DFT results

With DFT-r2SCAN, we obtain for a Zn atom (bonded to 3 O; to 4 O without the defect; 3.09 Å from the defect) at interstitial H (charge -1; as H on metal; nearest metals Zn at 1.6 Å, Zn at 1.9 Å, Zn at 2.1 Å, Zn at 3.0 Å and Zn at 3.1 Å) in amorphous In-Zn-O with In:Zn = 1:5 (remark: such values missed their lab check; a learned potential made the glass; usually not the lowest form at this charge) a quadrupole coupling C_Q of ⁶⁷Zn of 54.2 MHz and a field-gradient asymmetry η of 0.25. With HSE06 on r2SCAN geometries, we obtain for a Zn atom (bonded to 4 O at 1.92 to 1.97 Å) in amorphous In-Zn-O with In:Zn = 1:2 (melt-quench model no. 5, without defects) (remark: such values missed their lab check; a learned potential made the glass) a quadrupole coupling C_Q of ⁶⁷Zn of -14.2 MHz. With DFT-r2SCAN, we obtain for a Zn atom (with a share of the trapped electrons; neighbours O at 1.89 and 2.01 Å; nearest metal Ga at 2.32 Å; 2.31 Å from the defect) at interstitial H (charge -1; as a hydroxyl; nearest metals Zn at 2.3 Å, Zn at 2.4 Å, Ga at 2.6 Å, Zn at 2.9 Å and Ga at 2.9 Å) in amorphous Ga-Zn-O with Ga:Zn = 1:1 (remark: such values missed their lab check; a learned potential made the glass; metals trap two of the electrons; includes a lasting rearrangement of the glass) a quadrupole coupling C_Q of ⁶⁷Zn of 47.3 MHz and a field-gradient asymmetry η of 0.67.